Mg4Zr5 in P63/mmc, hexagonal; r2SCAN; density 4.51 g/cm³; cohesive energy 3.89 eV/atom; states at Fermi level 0.667 per eV per atom
PbScO2 in R-3m, rhombohedral; r2SCAN; net magnetic moment 0.0 μB per atom
Sr2TaN3 in C2/c; r2SCAN; formation energy -1.4 eV per atom
Mg4Ag3Tl in P4/mmm, tetragonal, (001) slab, another cut; r2SCAN; work function 4.0 eV
Ta6CN2 in P-31m, (2-1-12) surface; PBEsol; work function 3.9 eV
Mn9Cu2Al5 in P4mm, tetragonal; r2SCAN; largest atomic moment 3.66 μB; magnetisation 0.33 T; size of the spin polarisation at Fermi level 57 %
KTbS2 in R-3m, rhombohedral; B3LYP (remark: 4f levels left out); calculated least direct gap 4.40 eV
Cu2Te3 in Pmma, (111) surface; r2SCAN; surface energy 0.2 J/m²
Cu2PoO4 in I41/a, tetragonal; r2SCAN+U; shear modulus 64 GPa; Young's modulus 172 GPa
CdInPSe in R3m, rhombohedral; r2SCAN+rVV10; bulk modulus 62 GPa
La2NS in R-3m, rhombohedral; r2SCAN; formation energy -2.0 eV per atom
Mo2ReIr in P21/m, no spin; r2SCAN; formation energy 0.0 eV per atom
ScHfCuAl3 in R3m; r2SCAN (remark: the magnetic order is undecided); net magnetic moment 0.2 μB per atom
Rh2HfSn in I4/mmm, tetragonal; r2SCAN; bulk modulus 197 GPa
NiCuAl3 in P-3m1, trigonal; r2SCAN; formation energy -0.4 eV per atom
Rb3NaRuBr6 in R-3c, rhombohedral; r2SCAN+rVV10; mean surface energy of the equilibrium shape 0.31 J/m²; share of the equilibrium shape on its main form of face 51 %; flatness of the equilibrium shape 1; elongation of the equilibrium shape 1.38; sphericity of the equilibrium shape 0.93; formation energy of a 5 nm particle -1.400 eV per atom